Calculated properties

Crystal & Space group & Theory & Remark & Result \\
\hline
V2NiCu & P21/m & DFT-r2SCAN & - & maximum local magnetic moment 1.54 μ_B; E(lowest non-FM order) − E(FM) -13 meV per magnetic atom \\
monoclinic CaCuMgVSe4 & P21/m & DFT-r2SCAN & - & E_form -1.20 eV atom⁻¹ \\
tetragonal Mn2TaO6 & P42nm & a test of r2SCAN's magnetic order (no splitting calculated) & - & HSE06 mean altermagnetic band splitting 0.000 eV \\
Co2In2Si3 & P4/nmm & DFT-r2SCAN & - & cell volume per atom 16.0 Å³/atom \\
triclinic FeZrO4 & P1 & r2SCAN+U & - & E_form -2.56 eV atom⁻¹ \\
triclinic Mn2ScWO6 & P1 & r2SCAN+U & - & maximum local magnetic moment 4.12 μ_B; μ_0M_s 0.00 T; E(lowest non-FM order) − E(FM) -19 meV per magnetic atom \\
triclinic Cd3O2(TeO3) & P-1 & r2SCAN+rVV10 & - & E_form -1.22 eV atom⁻¹ \\
cubic terbium(III) hydride & Pm-3n & DFT-r2SCAN & 4f moments left out & net magnetic moment μ 0.00 μB/atom \\